First-principles data

According to r2SCAN, BaAg2O4 (I41/a) has a ρ_calc of 6.55 g/cm^3, an E_hull (compound itself excluded from the hull) of -90 meV per atom and a cohesive energy of the solid of 3.81 eV/atom.

According to r2SCAN, from the Fermi surface, WTcIr2 (Ama2) has a mean plasma frequency of 3.94 eV.

At the r2SCAN+rVV10 level, Cs2PdO2 (I4/mmm) shows a magnetic moment of 0.00 μB per atom.

At the r2SCAN level, CaO2 (Pa-3) shows an interband spacing to the next-higher band at the electron band edge of 0.00 eV, a smallest separation ΔE_min to the next band for near-edge hole states of 0.00 eV, a smallest principal effective mass of holes of 3.06 m_e, a highest hole effective mass in any crystal direction of 3.06 m_e, an abs(Ev↑ − Ev↓) of 0.00 eV and a vertical energy spacing from the valence band edge to the next band below of 0.00 eV.

According to r2SCAN, MoMn2FeSn8 (P422) has a theoretical electronic band gap of 0.00 eV.

At the r2SCAN+rVV10 level, MgZn3O4 (R3m) shows a ρ_calc of 5.03 g/cm^3 and a cohesive energy of the solid of 4.23 eV/atom.

At the rev-vdW-DF2 level, gallium(II) sulfide (GaS) (P-62c) shows a magnetic moment of 0.00 μB per atom.

At the PBEsol level, Nb6O(013) surface (Fddd) shows an E_surf of 2.32 J/m^2.

According to r2SCAN, Ca3Be4P4F2 (I4/mmm) has a ρ_calc of 2.70 g/cm^3, an E_hull (compound itself excluded from the hull) of 32 meV per atom and a cohesive energy of the solid of 4.44 eV/atom.

At the r2SCANh level, CuCd16Ge8Si8P31 (P1) shows an E_form of -0.21 eV/atom.

According to DD-r2SCANH with spin-orbit coupling, Ti2Co2SnTe (I-42d) has a lowest direct band-to-band transition energy minus band gap in DD-r2SCANH of 0.00 eV.

According to r2SCAN+U, Sc2WO6 (P2/c) has a magnetic moment of 0.00 μB per atom.